Simulation summary

With rSCAN, we obtain for Y$_{4}$AgCd in P4/mmm, No. 123 a density of states within about 0.2 eV of the Fermi energy of 1.571 states/eV per atom.
Calculations on NbRuCu$_{4}$ in F-43m, No. 216 with MS-B86bl yield a density of states within about 0.2 eV of the Fermi energy of 0.571 states/eV per atom.
Calculations on MnFe2Si in Fm-3m (+1.6% biaxial strain in the (110) plane) with PBEsol+SOC yield a density of states within about 0.2 eV of the Fermi energy of 0.997 states/eV per atom, a largest local magnetic moment (spin contribution) of 2.456 Bohr magnetons and a maximum absolute m$_{orb}$ over all atomic sites of 0.013 Bohr magnetons.
Calculations on LaAu$_{2}$ZnAl$_{2}$ in P-3m1, No. 164 with OFR2 yield a density of states within about 0.2 eV of the Fermi energy of 0.504 states/eV per atom.
With PBEsol+D3(BJ), we obtain for TlGaPBi in Cc, No. 9 a density of states within about 0.2 eV of the Fermi energy of 0.054 states/eV per atom.
Calculations on HfPbS$_{3}$Te in P3m1, No. 156 (constrained to the HfSnS$_{3}$Te lattice) with r2SCAN+rVV10 yield a density of states within about 0.2 eV of the Fermi energy of 0.469 states/eV per atom.
Calculations on In$_{2}$Se in P-3m1, No. 164 (constrained to the In$_{2}$Te lattice) with WC+SOC yield a density of states within about 0.2 eV of the Fermi energy of 0.248 states/eV per atom and an avg. Fermi velocity v$_{F}$ of 5.790 10⁵ m/s.
With rMS-RPBEl, we obtain for Cu$_{2}$Zn$_{3}$ in P-3m1, No. 164 (constrained to the Cu$_{2}$Al$_{3}$ lattice) a density of states within about 0.2 eV of the Fermi energy of 0.351 states/eV per atom.
With WC, we obtain for RbMoSeO$_{6}$ in P312, No. 149 (+1% uniaxial strain parallel to [11-20]) a density of states within about 0.2 eV of the Fermi energy of 0.201 states/eV per atom.
Calculations on MgScTi in P4/nmm, No. 129 (constrained to the MgScZr lattice) with r2SCAN-L yield a density of states within about 0.2 eV of the Fermi energy of 1.397 states/eV per atom.
Calculations on Ga$_{3}$AlN$_{2}$P$_{2}$ in P3m1, No. 156 with HSE06 yield a density of states within about 0.2 eV of the Fermi energy of 0.042 states/eV per atom.
With revTPSS, we obtain for Lu3As2S in P-3m1 (on the lattice of Sc3As2S) a density of states within about 0.2 eV of the Fermi energy of 0.215 states/eV per atom.